compound	space group	theory	mean atomic volume [Å³ per atom]
AgAu$_2$Y$_3$Cd$_3$	P$\bar{6}$2m	r2SCAN	23